According to r²SCAN+rVV10, the band of the bend of OH bonded to Hf and Si (mixed with the Si-O stretch of OH bonded to Si; bend of OH bonded to Si; the higher in wavenumber of 2 such; 2 modes per cell) at the reacting site before the step Hf-O-H* + InMe3 → Hf-O-InMe2* + CH4 (earlier: HfCl4 binds at O-H and loses Cl as HCl, then H2O replaces the grafted group's Cl with OH, releasing HCl (three times)) on hydroxylated (101) face of α-cristobalite SiO₂ with 4.9 OH nm⁻² present as single silanols (lateral cell size 1.6 nm²) (remark: not checked against measurements) has an I_IR per cell (E ⊥ surface) of 17 km/mol.